Simulation summary

Crystal, Case, Functional, Remark, Result
"an As dangling bond (backed by one As, one Ga and one In) near the interface of Al2O3 on As-terminated In0.5Ga0.5As(001)", "1.3 Å into the In0.5Ga0.5As from interface 1, the upper As-terminated (001) face of In0.5Ga0.5As against Al2O3, total charge 0, reaction: As• + H2 → As-H + H", HISS, "one path at one site in one model; the dangling bond's spin starts on another atom; the released atom ends up bonded, not free; the reactants have a lower arrangement; not checked against measurements", activation energy of the forward reaction 1.20 eV
vacant O site near the boundary between non-crystalline HfO2 and non-crystalline InGa3Zn2O8, "0.7 Å into the amorphous InGa3Zn2O8 from interface 2, total charge +1, reaction: H in the O vacancy → the vacancy + H on a nearby anion", r2SCAN meta-GGA, one path at one site in one model; may include a change elsewhere in the stack; not checked against measurements, activation energy of the forward reaction 1.08 eV
trivalent carbon defect bonded to three silicon atoms near the interface of SiO2 on the polar faces of 4H-SiC, "0.8 Å into the 4H-SiC from interface 2, the C face, (000-1), of 4H-SiC against SiO2, total charge 0, reaction: C• + HF → C-F + H", r2SCAN meta-GGA, one path at one site in one model; not checked against measurements, activation energy of the forward reaction 2.51 eV; reverse barrier 0.91 eV; reaction energy 1.59 eV
a regular Si-Si bond near the interface of Si4O5N2 on Si(001), "0.1 Å into the amorphous Si4O5N2 from interface 2, total charge 0, reaction: Si-Si + HF → Si-F + H-Si", r²SCAN+rVV10, one path at one site in one model; the reactants have a lower arrangement; not checked against measurements, activation energy of the forward reaction 1.41 eV; reaction energy 0.38 eV
a Ga dangling bond (backed by three N) near the interface of SiO2 on the polar faces of GaN, "0.7 Å into the GaN from interface 1, the Ga face, (0001), of GaN against SiO2, total charge 0, reaction: among the atoms of Ga• + HF, a step that breaks N-Ga, Ga-F and O-H and forms Ga-H, Ga-F and Ga-O", r2SCAN meta-GGA, "one path at one site in one model; a more direct path may be much lower; more than one step, with one saddle converged; not checked against measurements", activation energy of the forward reaction 1.80 eV; reverse barrier 0.61 eV
near-interface indium dangling bond (backed by two phosphorus atoms and one oxygen atom) in a stack of Al2O3 on indium-terminated InP(001), "0.4 Å into the InP from interface 2, the lower cation-terminated (001) face of InP against Al2O3, total charge 0, reaction: In-H → bare In + H in a nearby bond", HSE06 hybrid DFT, one path at one site in one model; the bonds that change differ from those named; not checked against measurements, activation energy of the forward reaction 1.21 eV
vacant O site near the boundary between non-crystalline SiO2 and non-crystalline InGaZnO4, "6.4 Å into the amorphous InGaZnO4 from interface 1, total charge +2, reaction: H in the O vacancy + H on a nearby anion → the vacancy + H2", HISS, one path at one site in one model; the reactants have a lower arrangement; not checked against measurements, activation energy of the forward reaction 1.09 eV; reaction energy 0.64 eV
an O vacancy near the interface of amorphous HfO2 on amorphous In3GaZn2O8, "5.1 Å into the amorphous HfO2 from interface 1, total charge +2, reaction: H in the O vacancy + H on a nearby anion → the vacancy + H2", r2SCAN meta-GGA, one path at one site in one model; the reactants have a lower arrangement; not checked against measurements, activation energy of the forward reaction 0.48 eV; reaction energy -0.07 eV
a Ga dangling bond (backed by three As) near the interface of HfO2 on GaAs(110), "1.0 Å into the GaAs from interface 1, the upper (110) face of GaAs against HfO2, total charge 0, reaction: Ga• + H2 → Ga-H + H", RPBE, "one path at one site in one model; the H2 is bound to the site; the released atom ends up bonded, not free; not checked against measurements", activation energy of the forward reaction 0.70 eV
vacant O site near the boundary between non-crystalline Al2O3 and non-crystalline InGa3Zn2O8, "4.9 Å into the amorphous InGa3Zn2O8 from interface 1, total charge 0, reaction: the O vacancy + H2 → 2 H on its cations", HISS, one path at one site in one model; not checked against measurements, activation energy of the forward reaction 0.82 eV; reverse barrier 1.28 eV; reaction energy -0.46 eV
"threefold-coordinated Si atom with one dangling bond and three Si neighbours, near the interface between Si2N2O and Si(001)", "1.0 Å into the Si from interface 2, total charge 0, reaction: Si-H → H in one of that atom's back bonds", HISS, one path at one site in one model; the same calculation in HSE06 missed its lab check, activation energy of the forward reaction 1.84 eV; reverse barrier 0.33 eV; reaction energy 1.51 eV
O vacancy near the interface of monoclinic-phase HfO2(001) on an amorphous SiO2 layer, "6.0 Å into the amorphous SiO2 from interface 1, total charge 0, reaction: Si-Si + H2O → Si-OH + H-Si", r²SCAN+rVV10, one path at one site in one model; may include a change elsewhere in the stack; not checked against measurements, activation energy of the forward reaction 1.80 eV; reverse barrier 2.45 eV; reaction energy -0.66 eV
"near-interface regular Si–O bond, a-ZrO2 on a-SiO2", "1.4 Å into the amorphous SiO2 from interface 1, total charge 0, reaction: Si-O + H2 → Si-H + H-O", r²SCAN+rVV10, one path at one site in one model; not checked against measurements, activation energy of the forward reaction 3.95 eV
"N dangling bond bonded to two Si, close to the interface of Si3N4 on polar GaN faces", "2.7 Å into the amorphous Si3N4 from interface 1, the Ga face, (0001), of GaN against Si3N4, total charge 0, reaction: N-H + H′2 → N-H′ + HH′", RPBE, "one path at one site in one model; the bonds that change differ from those named; more than one step, with one saddle converged; not checked against measurements", activation energy of the forward reaction 0.17 eV; reverse barrier 1.28 eV
a Ge dangling bond (backed by three Ge) near the interface of HfO2 on Ge(001), "0.7 Å into the Ge from interface 2, the lower (001) face of Ge against HfO2, total charge +1, reaction: Ge-H + H in a bond of the channel → bare Ge + H2", HSE06 hybrid DFT, "one path at one site in one model; an end point may not be fully relaxed; may include a change elsewhere in the stack; more than one step, with one saddle converged; the reactants have a lower arrangement; not checked against measurements", activation energy of the forward reaction 0.81 eV
an O vacancy near the interface of amorphous Al2O3 on amorphous In3GaZn2O8, "6.6 Å into the amorphous In3GaZn2O8 from interface 2, total charge +2, reaction: H in the O vacancy + H on a nearby anion → the vacancy + H2", HSE06 hybrid DFT, one path at one site in one model; not checked against measurements, activation energy of the forward reaction 1.46 eV; reverse barrier 0.16 eV; reaction energy 1.29 eV
regular Si-Ge bond near the interface of SiO2 on Ge(001), "0.2 Å into the amorphous SiO2 from interface 2, total charge 0, reaction: Si-Ge + H2 → Si-H + H-Ge", HISS, one path at one site in one model; the reactants have a lower arrangement; not checked against measurements, activation energy of the forward reaction 2.33 eV; reaction energy 0.80 eV
DB_Si (Ge2O back-bond configuration) near the Si0.75Ge0.25(001)/SiO2/HfO2 interface (Si0.75Ge0.25 at the in-plane lattice constant of Si), "0.4 Å into the Si0.75Ge0.25 from interface 4, the lower (001) face of Si0.75Ge0.25 against SiO2, total charge 0, reaction: Si-F + H2O → Si-OH + HF", r2SCAN meta-GGA, one path at one site in one model; not checked against measurements, activation energy of the forward reaction 2.50 eV; reverse barrier 0.41 eV; reaction energy 2.09 eV
SiO2/Si0.75Ge0.25(001) strained to Si, "Si dangling bond (backed by two Si and one Ge, a centre of the Pb family) near the interface, 0.9 Å into the Si0.75Ge0.25 from interface 1, total charge 0, reaction: Si-H + H′2 → Si-H′ + HH′", r²SCAN+rVV10, one path at one site in one model; the same calculation in HSE06 missed its lab check, activation energy of the forward reaction 2.49 eV; reverse barrier 2.40 eV; reaction energy 0.09 eV
vacant O site near the boundary between non-crystalline HfO2 and non-crystalline InGaZn4O7, "2.0 Å into the amorphous InGaZn4O7 from interface 2, total charge +1, reaction: H in the O vacancy → the vacancy + H on a nearby anion", HSE06 hybrid DFT, one path at one site in one model; may include a change elsewhere in the stack; not checked against measurements, activation energy of the forward reaction 1.93 eV; reverse barrier 1.64 eV; reaction energy 0.28 eV
Ga DB backed by three N atoms near the interface of SiO2 with the polar faces of Al0.25Ga0.75N, "0.6 Å into the Al0.25Ga0.75N from interface 1, the metal face, (0001), of Al0.25Ga0.75N against SiO2, total charge 0, reaction: Ga• + H2O → Ga-OH + H", HSE06 hybrid DFT, "one path at one site in one model; the released atom ends up bonded, not free; an end point may not be fully relaxed; may include a change elsewhere in the stack; more than one step, with one saddle converged; the reactants have a lower arrangement; not checked against measurements", activation energy of the forward reaction 1.83 eV
an As dangling bond (backed by two Ga) near the interface of Al2O3 on As-terminated GaAs(001), "0.7 Å into the GaAs from interface 1, the upper As-terminated (001) face of GaAs against Al2O3, total charge +1, reaction: As-H + H on an anion → bare As + H2", HSE06 hybrid DFT, one path at one site in one model; the bonds that change differ from those named; not checked against measurements, activation energy of the forward reaction 0.21 eV; reverse barrier 2.08 eV; reaction energy -1.87 eV
a Si dangling bond (backed by two Si and one O) near the interface of HfO2/SiO2 on Si(001), "0.6 Å into the Si from interface 1, the upper (001) face of Si against SiO2, total charge 0, reaction: Si-H + NH3 → Si-NH2 + H2", HSE06 hybrid DFT, one path at one site in one model; not checked against measurements, activation energy of the forward reaction 1.43 eV; reverse barrier 1.45 eV; reaction energy -0.02 eV
"near-interface Ga dangling bond backed by three N, HfO2 on GaN(0001)", "0.7 Å into the GaN from interface 1, the Ga face, (0001), of GaN against HfO2, total charge 0, reaction: Ga• + H2 → Ga-H + H", RPBE, "one path at one site in one model; the released atom ends up bonded, not free; a doubtful saddle; no saddle lies above both ends; not checked against measurements", activation energy of the forward reaction 0.98 eV